1. tetragonal Ni5ZnAl4 in P4/mmm, #123: DFT (r2SCAN) orbital-resolved DOS at EF for Ni 3d (eV⁻¹ per Ni atom) 0.51, orbital-resolved DOS at EF for Zn 3d (eV⁻¹ per Zn atom) 0.010, orbital-resolved DOS at EF for Al 3p (eV⁻¹ per Al atom) 0.24
2. trigonal Mg3Pd2Pt in P-3m1, #164: DFT (r2SCAN) orbital-resolved DOS at EF for Pd 4d (eV⁻¹ per Pd atom) 0.20, orbital-resolved DOS at EF for Pt 5d (eV⁻¹ per Pt atom) 0.22
3. tetragonal TaNi15Sb4 in P4/mmm, #123: DFT (r2SCAN) orbital-resolved DOS at EF for Ta 5d (eV⁻¹ per Ta atom) 0.41, orbital-resolved DOS at EF for Ni 3d (eV⁻¹ per Ni atom) 0.69, orbital-resolved DOS at EF for Sb 5s (eV⁻¹ per Sb atom) 0.023, orbital-resolved DOS at EF for Sb 5p (eV⁻¹ per Sb atom) 0.50
4. orthorhombic Hf3CTe in Cmcm, #63: DFT (r2SCAN) orbital-resolved DOS at EF for Hf 5d (eV⁻¹ per Hf atom) 0.35, orbital-resolved DOS at EF for C 2p (eV⁻¹ per C atom) 0.065, orbital-resolved DOS at EF for Te 5s (eV⁻¹ per Te atom) 0.013, orbital-resolved DOS at EF for Te 5p (eV⁻¹ per Te atom) 0.049
5. orthorhombic NiZrSnSe3 in Cmcm, #63: r2SCAN+rVV10 orbital-resolved DOS at EF for Ni 3d (eV⁻¹ per Ni atom) 0.13, orbital-resolved DOS at EF for Zr 4d (eV⁻¹ per Zr atom) 0.29, orbital-resolved DOS at EF for Sn 5s (eV⁻¹ per Sn atom) 0.002, orbital-resolved DOS at EF for Sn 5p (eV⁻¹ per Sn atom) 0.007, orbital-resolved DOS at EF for Se 4p (eV⁻¹ per Se atom) 0.067
6. orthorhombic Ta6Mo5Ir in Immm, #71: DFT (r2SCAN) orbital-resolved DOS at EF for Ta 5d (eV⁻¹ per Ta atom) 0.28, orbital-resolved DOS at EF for Mo 4d (eV⁻¹ per Mo atom) 0.58, orbital-resolved DOS at EF for Ir 5d (eV⁻¹ per Ir atom) 0.32
7. rhombohedral YPd3Al9 in R32, #155: DFT (r2SCAN) orbital-resolved DOS at EF for Y 4d (eV⁻¹ per Y atom) 0.39, orbital-resolved DOS at EF for Pd 4d (eV⁻¹ per Pd atom) 0.069, orbital-resolved DOS at EF for Al 3p (eV⁻¹ per Al atom) 0.13
8. cubic Laves phase CaNi2: DFT (r2SCAN) orbital-resolved DOS at EF for Ca 3d (eV⁻¹ per Ca atom) 0.21, orbital-resolved DOS at EF for Ni 3d (eV⁻¹ per Ni atom) 0.79